Simulation summary

When bismuth tetratitanate (space group C2/c) is calculated with DFT-r2SCAN, the frequency of the strongest IR mode is 441 cm^-1, the intensity of the strongest IR band is 3809 km/mol, the combined IR intensity of all vibrational modes is 33789 km/mol and the highest LO frequency of the IR-active modes is 957 cm^-1.
When SnN2Se2 (space group C2/m) is calculated with r2SCAN+rVV10 and r2SCAN, the frequency of the strongest IR mode is 150 cm^-1, the intensity of the strongest IR band is 348 km/mol, the combined IR intensity of all vibrational modes is 708 km/mol and the highest LO frequency of the IR-active modes is 263 cm^-1.
We ran r2SCAN and HSE06 on double perovskite strontium copper tellurate and found that its frequency of the strongest IR mode is 641 cm^-1, its intensity of the strongest IR band is 2042 km/mol, its combined IR intensity of all vibrational modes is 6722 km/mol and its highest LO frequency of the IR-active modes is 751 cm^-1.
When InMoO4 (space group Cmmm) is calculated with r2SCAN+U and HSE06, the frequency of the strongest IR mode is 549 cm^-1, the intensity of the strongest IR band is 2634 km/mol, the combined IR intensity of all vibrational modes is 8629 km/mol and the highest LO frequency of the IR-active modes is 856 cm^-1.
We ran DFT-r2SCAN on CaTiN2 (space group Pmmn) and found that its frequency of the strongest IR mode is 490 cm^-1, its intensity of the strongest IR band is 2367 km/mol, its combined IR intensity of all vibrational modes is 7627 km/mol and its highest LO frequency of the IR-active modes is 875 cm^-1.
We ran r2SCAN+U and HSE06 on Sr3Ti2VO9 (space group C2/m) and found that its frequency of the strongest IR mode is 64 cm^-1, its intensity of the strongest IR band is 7886 km/mol, its combined IR intensity of all vibrational modes is 29909 km/mol and its highest LO frequency of the IR-active modes is 836 cm^-1.
When LaYO2Te (space group I4mm) is calculated with DFT-r2SCAN, the frequency of the strongest IR mode is 327 cm^-1, the intensity of the strongest IR band is 2815 km/mol, the combined IR intensity of all vibrational modes is 4455 km/mol and the highest LO frequency of the IR-active modes is 543 cm^-1.
When PdP2S6 (space group C2) is calculated with r2SCAN+rVV10 and r2SCAN, the frequency of the strongest IR mode is 583 cm^-1, the intensity of the strongest IR band is 434 km/mol, the combined IR intensity of all vibrational modes is 2003 km/mol and the highest LO frequency of the IR-active modes is 596 cm^-1.
We ran DFT-r2SCAN on kurgantaite (SrCaB5O9Cl·H2O) and found that its frequency of the strongest IR mode is 975 cm^-1, its intensity of the strongest IR band is 2366 km/mol, its combined IR intensity of all vibrational modes is 17135 km/mol and its highest LO frequency of the IR-active modes is 3504 cm^-1.
When ScPSe3S (space group P-1) is calculated with r2SCAN+rVV10 and r2SCAN, the frequency of the strongest IR mode is 463 cm^-1, the intensity of the strongest IR band is 463 km/mol, the combined IR intensity of all vibrational modes is 1803 km/mol and the highest LO frequency of the IR-active modes is 535 cm^-1.
When Na5NbO5 (space group C2/c) is calculated with DFT-r2SCAN, the frequency of the strongest IR mode is 601 cm^-1, the intensity of the strongest IR band is 1064 km/mol, the combined IR intensity of all vibrational modes is 5378 km/mol and the highest LO frequency of the IR-active modes is 751 cm^-1.
We ran DFT-r2SCAN on KAuF4 (space group I4/mcm) and found that its frequency of the strongest IR mode is 580 cm^-1, its intensity of the strongest IR band is 323 km/mol, its combined IR intensity of all vibrational modes is 812 km/mol and its highest LO frequency of the IR-active modes is 631 cm^-1.